Calculated properties

[r2SCAN+rVV10] rhombohedral Ni2PdGe4 [R-3m], +3% biaxial strain parallel to (0001): volume = 16 Å3/atom
[DFT-PBEsol] trigonal Nb3VC2P2 [P3m1]: C33 = 410.5 GPa, C44 = 210.8 GPa, Poisson's ratio (Hill) = 0.237, longitudinal wave velocity of the polycrystalline aggregate = 8.092 km/s, aggregate shear-wave velocity VS = 4.748 km/s, θD^el = 671.6 K
[DFT (r2SCAN)] tetragonal SnCs2Cl2I2 [I4/mmm], -0.8% biaxial strain parallel to (100): elastic strain energy = 0.602 meV per atom, mean biaxial stress (tension positive) = -0.286 GPa
[DFT-PBEsol] monoclinic Sc2Ge2Te7 [C2/m] (remark: without LO-TO splitting): ω_max(Γ) = 232 1/cm